When an interstitial oxygen atom (O_i) in wurtzite gallium(III) nitride (space group P6_3mc, No. 186) (charge -1, spin 1/2, about Cs symmetry, nucleus: N with 4 Ga at 1.83 to 2.27 Å and 1 O at 2.10 Å, with the most spin) is calculated with HSE06 (remark: this charge is never the stable one), the site-projected net spin of p character (PAW sphere) is 0.439 electrons.

We ran HSE06 on manganese replacing silicon (MnSi) in beta-trisilicon tetranitride (charge +1, spin 1, about Cs symmetry, nucleus: N with 1 Mn at 1.77 Å and 2 Si at 1.77 Å, 1.77 Å from the atom with the most spin) and found that its site-projected net spin of p character (PAW sphere) is -0.016 electrons.

We ran HSE06 on the vacancy–carbon complex (VN–CN) in sinoite (disilicon dinitride oxide) (charge -1, spin 1/2, about C1 symmetry, nucleus: N with 3 Si at 1.69 to 1.74 Å, 1.72 Å from the atom with the most spin) and found that its site-projected net spin of p character (PAW sphere) is 0.019 electrons.

We ran HSE06 on gallium replacing hafnium (GaHf) in ordered Hf0.5Zr0.5O2 (space group Pc, No. 7) (polar orthorhombic phase, Hf and Zr in alternate (001) planes, charge +1, spin 1, about C1 symmetry, nucleus: O with 2 Hf at 2.09 to 2.19 Å, 1 Zr at 2.24 Å and 1 O at 2.26 Å, 5.03 Å from the atom with the most spin) (remark: a lower, rearranged state exists) and found that its site-projected net spin of p character (PAW sphere) is 0.320 electrons.

When magnesium replacing aluminum (MgAl) in α-aluminium oxide (space group R-3c, No. 167) (charge 0, spin 1/2, about C1 symmetry, nucleus: O with 4 Al at 1.88 to 2.04 Å, 2.46 Å from the atom with the most spin) is calculated with HSE06, the site-projected net spin of p character (PAW sphere) is 0.156 electrons.

When the vacancy–nitrogen complex (VO–NO) in HfSiO4 (hafnium orthosilicate) (space group I4_1/amd, No. 141) (charge 0, spin 1/2, about Cs symmetry, nucleus: O with 1 Si at 1.63 Å and 2 Hf at 2.14 to 2.22 Å, 3.5 Å from the atom with the most spin, mean of 2 alike) is calculated with HSE06 (remark: this charge is never the stable one), the site-projected net spin of p character (PAW sphere) is 0.011 electrons.

We ran HSE06 on the vacancy–zirconium complex (VSi–ZrSi) in α-quartz silicon dioxide (charge -1, spin 1/2, about C1 symmetry, nucleus: O with 1 O at 1.32 Å and 1 Zr at 2.42 Å, part of the defect and with the most spin) and found that its site-projected net spin of p character (PAW sphere) is 0.552 electrons.

We ran HSE06 on the vacancy–nitrogen complex (VZn–NO) in InGaZnO4 (indium gallium zinc oxide) (space group P2/m, No. 10) (Ga and Zn ordered in rows, charge -2, spin 1/2, on the O site with 2 Ga and 2 Zn at a mean 2.03 Å, about Cs symmetry, nucleus: O with 2 Ga at 1.81 to 1.97 Å and 1 Zn at 1.91 Å, 2.84 Å from the atom with the most spin, mean of 2 alike) and found that its site-projected net spin of p character (PAW sphere) is 0.015 electrons.

When a nitrogen antisite on the aluminum site (NAl) in 2H-aluminium nitride (charge +1, spin 1/2, about Cs symmetry, nucleus: N with 3 N at 1.44 to 1.45 Å, part of the defect and with the most spin) is calculated with HSE06, the site-projected net spin of p character (PAW sphere) is 0.421 electrons.

We ran HSE06 on an yttrium monovacancy (VY) in cubic yttrium(III) oxide (charge +2, spin 3/2, on the Y site with 6 O at a mean 2.28 Å, about C2 symmetry, nucleus: O with 3 Y at 2.28 to 2.40 Å, with the most spin, mean of 2 alike) (remark: the state is in doubt; the ground state is unsure) and found that its site-projected net spin of p character (PAW sphere) is 0.694 electrons.

When the vacancy–nitrogen complex (VO–NO) in wurtzite zinc(II) oxide (charge +2, spin 1/2, about Cs symmetry, nucleus: N with 4 Zn at 1.88 to 2.07 Å, part of the defect and with the most spin) is calculated with HSE06, the site-projected net spin of p character (PAW sphere) is 0.458 electrons.

We ran HSE06 on Ru on Hf's site in monoclinic HfO2 (space group P21/c) (charge +1, spin 3/2, about C1 symmetry, nucleus: O with 3 Hf at 2.06 to 2.12 Å, 2.76 Å from the atom with the most spin) and found that its site-projected net spin of p character (PAW sphere) is 0.023 electrons.

We ran HSE06 on arsenic replacing zirconium (AsZr) in monoclinic zirconium oxide (charge -2, spin 1/2, about C1 symmetry, nucleus: O with 3 Zr at 2.05 to 2.16 Å, 2.91 Å from the atom with the most spin) (remark: this charge is never the stable one) and found that its site-projected net spin of p character (PAW sphere) is 0.004 electrons.

We ran HSE06 on a germanium monovacancy (VGe) in alpha-quartz germanium oxide (charge -3, spin 1/2, about C1 symmetry, nucleus: O with 1 Ge at 1.77 Å, with the most spin) (remark: this charge is never the stable one) and found that its site-projected net spin of p character (PAW sphere) is 0.747 electrons.

We ran HSE06 on the oxygen–silicon complex (O_i–Si_Ga) in β-gallia (space group C2/m, No. 12) (charge 0, spin 1/2, on the Ga site with 4 O at a mean 1.84 Å, about C1 symmetry, nucleus: O with 1 Si at 1.70 Å, part of the defect and with the most spin) (remark: this charge is never the stable one) and found that its site-projected net spin of p character (PAW sphere) is 0.586 electrons.

We ran HSE06 on nitrogen replacing oxygen (NO) in cassiterite (stannic oxide) (charge +1, spin 1, about Cs symmetry, nucleus: O with 3 Sn at 2.07 to 2.08 Å, 2.73 Å from the atom with the most spin, mean of 2 alike) (remark: this charge is never the stable one) and found that its site-projected net spin of p character (PAW sphere) is 0.054 electrons.

We ran HSE06 on a vacancy of Ti in rutile TiO2 (space group P42/mnm) (charge 0, spin 1, about C1 symmetry, nucleus: O with 2 Ti at 1.79 to 1.81 Å, 2.45 Å from the atom with the most spin) (remark: the state is in doubt) and found that its site-projected net spin of p character (PAW sphere) is 0.020 electrons.